- bare Ni(111) slab, surface Ni atom (bonded to H and 9 Ni, and to Si of the adsorbate; 0.1 Å above the adsorbate-free surface's top heavy atom; one of 3 alike) beside the adsorbed product of the step SiH4 → SiH3* + H*, surface coverage 1.20 nm⁻²: PBEsol ΔSCF on r2SCAN+rVV10 geometries (remark: its lab check passed, but had no case like this; its calibration, in a metal, may not carry over; the product may have lower forms; about the mean of a spin-split line) core-level Ni 2p3/2 binding energy (from the Fermi level, calibrated to one measured line) 852.54 eV